{"formula": "orthorhombic TaAg3S4", "sg": "#31", "xc": "DFT-r2SCAN", "average phonon frequency of the Ag atoms [cm⁻¹]": 66, "average phonon frequency of the Ta atoms [cm⁻¹]": 140, "average phonon frequency of the S atoms [cm⁻¹]": 251}
{"formula": "monoclinic BaPtAs2O8", "sg": "#12", "xc": "DFT-r2SCAN", "average phonon frequency of the Ba atoms [cm⁻¹]": 84, "average phonon frequency of the Pt atoms [cm⁻¹]": 202, "average phonon frequency of the As atoms [cm⁻¹]": 325, "average phonon frequency of the O atoms [cm⁻¹]": 472}
{"formula": "hexagonal C9H14AgN5S3", "sg": "#176", "xc": "r2SCAN+rVV10", "average phonon frequency of the Ag atoms [cm⁻¹]": 54, "average phonon frequency of the C atoms [cm⁻¹]": 806, "average phonon frequency of the N atoms [cm⁻¹]": 653, "average phonon frequency of the H atoms [cm⁻¹]": 1752, "average phonon frequency of the S atoms [cm⁻¹]": 225}
{"formula": "monoclinic InLaCa2Se4", "sg": "#10", "xc": "r2SCAN+rVV10", "average phonon frequency of the Ca atoms [cm⁻¹]": 164, "average phonon frequency of the La atoms [cm⁻¹]": 102, "average phonon frequency of the In atoms [cm⁻¹]": 73, "average phonon frequency of the Se atoms [cm⁻¹]": 115}
{"formula": "Sr2Pt(OH)8", "sg": "P21/c", "xc": "DFT-r2SCAN", "average phonon frequency of the Sr atoms [cm⁻¹]": 131, "average phonon frequency of the Pt atoms [cm⁻¹]": 183, "average phonon frequency of the O atoms [cm⁻¹]": 408, "average phonon frequency of the H atoms [cm⁻¹]": 1673}
{"formula": "orthorhombic nickel disilicide", "sg": "#64", "xc": "DFT-r2SCAN", "average phonon frequency of the Ni atoms [cm⁻¹]": 215, "average phonon frequency of the Si atoms [cm⁻¹]": 295}
{"formula": "orthorhombic TiSm2O5", "sg": "#62", "xc": "DFT-r2SCAN", "average phonon frequency of the Sm atoms [cm⁻¹]": 140, "average phonon frequency of the Ti atoms [cm⁻¹]": 362, "average phonon frequency of the O atoms [cm⁻¹]": 419}
{"formula": "monoclinic silver oxalate", "sg": "#14", "xc": "DFT-r2SCAN", "average phonon frequency of the Ag atoms [cm⁻¹]": 89, "average phonon frequency of the C atoms [cm⁻¹]": 949, "average phonon frequency of the O atoms [cm⁻¹]": 494}
{"formula": "monoclinic ZnAgAsS3", "sg": "#9", "xc": "DFT-r2SCAN", "average phonon frequency of the Ag atoms [cm⁻¹]": 66, "average phonon frequency of the Zn atoms [cm⁻¹]": 138, "average phonon frequency of the As atoms [cm⁻¹]": 168, "average phonon frequency of the S atoms [cm⁻¹]": 244}
{"formula": "trigonal Cd2CaAs2", "sg": "#164", "xc": "DFT-r2SCAN", "average phonon frequency of the Ca atoms [cm⁻¹]": 148, "average phonon frequency of the Cd atoms [cm⁻¹]": 95, "average phonon frequency of the As atoms [cm⁻¹]": 145}
{"formula": "orthorhombic Al2Ca3As4", "sg": "#58", "xc": "DFT-r2SCAN", "average phonon frequency of the Ca atoms [cm⁻¹]": 171, "average phonon frequency of the Al atoms [cm⁻¹]": 277, "average phonon frequency of the As atoms [cm⁻¹]": 153}
{"formula": "orthorhombic CaGaO4B", "sg": "#37", "xc": "DFT-r2SCAN", "average phonon frequency of the Ca atoms [cm⁻¹]": 218, "average phonon frequency of the Ga atoms [cm⁻¹]": 255, "average phonon frequency of the B atoms [cm⁻¹]": 899, "average phonon frequency of the O atoms [cm⁻¹]": 489}
{"formula": "triclinic AuAs2F12", "sg": "#2", "xc": "r2SCAN+rVV10", "average phonon frequency of the Au atoms [cm⁻¹]": 103, "average phonon frequency of the As atoms [cm⁻¹]": 338, "average phonon frequency of the F atoms [cm⁻¹]": 352}
{"formula": "In7Te10", "sg": "R32", "xc": "r2SCAN+rVV10", "average phonon frequency of the In atoms [cm⁻¹]": 114, "average phonon frequency of the Te atoms [cm⁻¹]": 98}
{"formula": "monoclinic Cr3RbS5", "sg": "#12", "xc": "DFT-r2SCAN", "average phonon frequency of the Rb atoms [cm⁻¹]": 80, "average phonon frequency of the Cr atoms [cm⁻¹]": 229, "average phonon frequency of the S atoms [cm⁻¹]": 263}
{"formula": "monoclinic potassium gallium sulfate", "sg": "#12", "xc": "DFT-r2SCAN", "average phonon frequency of the K atoms [cm⁻¹]": 111, "average phonon frequency of the Ga atoms [cm⁻¹]": 227, "average phonon frequency of the S atoms [cm⁻¹]": 697, "average phonon frequency of the O atoms [cm⁻¹]": 524}
{"formula": "monoclinic SnCdCu2Se3S", "sg": "#8", "xc": "DFT-r2SCAN", "mean vibrational frequency [cm⁻¹]": 145, "first-moment Debye temperature [K]": 279, "largest phonon DOS gap [cm⁻¹]": 32, "zero-point vibrational energy (ZPVE) [meV/atom]": 27.0, "isochoric specific heat capacity (298 K) [J/g·K]": 0.302}
{"formula": "monoclinic V2ScAgO7", "sg": "#5", "xc": "DFT-r2SCAN", "average phonon frequency of the Ag atoms [cm⁻¹]": 74, "average phonon frequency of the Sc atoms [cm⁻¹]": 259, "average phonon frequency of the V atoms [cm⁻¹]": 408, "average phonon frequency of the O atoms [cm⁻¹]": 418}
{"formula": "Cs2BeTe2", "sg": "Ibam", "xc": "r2SCAN+rVV10", "average phonon frequency of the Cs atoms [cm⁻¹]": 56, "average phonon frequency of the Be atoms [cm⁻¹]": 363, "average phonon frequency of the Te atoms [cm⁻¹]": 87}
{"formula": "orthorhombic Zn3Cs4F10", "sg": "#64", "xc": "DFT-r2SCAN", "average phonon frequency of the Cs atoms [cm⁻¹]": 66, "average phonon frequency of the Zn atoms [cm⁻¹]": 187, "average phonon frequency of the F atoms [cm⁻¹]": 237}
{"formula": "orthorhombic Al12CoFe", "sg": "#38", "xc": "DFT-r2SCAN", "average phonon frequency of the Fe atoms [cm⁻¹]": 227, "average phonon frequency of the Co atoms [cm⁻¹]": 201, "average phonon frequency of the Al atoms [cm⁻¹]": 258}
{"formula": "tetragonal CuBO2", "sg": "#122", "xc": "DFT-r2SCAN", "average phonon frequency of the Cu atoms [cm⁻¹]": 123, "average phonon frequency of the B atoms [cm⁻¹]": 766, "average phonon frequency of the O atoms [cm⁻¹]": 550}
{"formula": "orthorhombic RbSF5", "sg": "#62", "xc": "DFT-r2SCAN", "average phonon frequency of the Rb atoms [cm⁻¹]": 71, "average phonon frequency of the S atoms [cm⁻¹]": 456, "average phonon frequency of the F atoms [cm⁻¹]": 289}
{"formula": "triclinic Ag2VO6As", "sg": "#2", "xc": "DFT-r2SCAN", "average phonon frequency of the Ag atoms [cm⁻¹]": 77, "average phonon frequency of the V atoms [cm⁻¹]": 355, "average phonon frequency of the As atoms [cm⁻¹]": 324, "average phonon frequency of the O atoms [cm⁻¹]": 445}